Simulation summary

tetragonal molybdenum digermanide, Cd_{Ge}, 25% Cd substitution | r2SCAN+SOC | electronic density of states near the Fermi level (within about 0.4 eV) 0.543 states/eV per atom
Cr3OsS4 [P-1] | r2SCAN+rVV10 | electronic density of states near the Fermi level (within about 0.4 eV) 0.490 states/eV per atom